[optB88-vdW] 2H-SnS2 (space group P-3m1), sheet, 4 layers: cleavage energy = 0.4 J/m²